DFT results

compound, symmetry, case, method, remark, result
RuCo2Al3, #123, "neutral Co vacancy (VCo), 24-atom cell, from the pure elements", HSE06 hybrid DFT, doubtful: it includes the strain energy of another functional's geometry, energy of formation 1.29 eV
SrScPt2In, #119, "neutral C interstitial (C_i), 25-atom cell", MVS, -, electronic DOS in a window of about ±0.4 eV centered on the Fermi energy 0.518 states/eV per atom
Pd2Cu2InSn (100), #107, 5.6 Å film, GGA-PBEsol, -, electronic DOS in a window of about ±0.2 eV centered on the Fermi energy 0.387 states/eV per atom
Hf3Rh2NiGa3, #189, -, GGA-PBEsol, without LO-TO splitting, highest optical phonon frequency at Γ 226 cm⁻¹
SrTa4O11, #182, "Ag atom occupying a Ta lattice site (AgTa) (site 1 of 2), 1 in 8", MACE-MPA-0+D3(BJ) (machine-learned potential), -, substitution energy 13.02 eV
Cu3AsS4, #215, -, HSE12, -, electronic DOS in a window of about ±0.4 eV centered on the Fermi energy 0.094 states/eV per atom
AgCu2PS4, Pmn21, "Fe substituting for P, 1 in 4", r2SCAN+rVV10, -, total spin moment ms of the cell 3 μB; largest local spin magnetic moment μ_spin 3.154 μB
HfFe5, #216, "Al atom occupying a Fe lattice site (AlFe) (16-fold site), 1 in 20", GGA-PBEsol, -, substitution energy -1.16 eV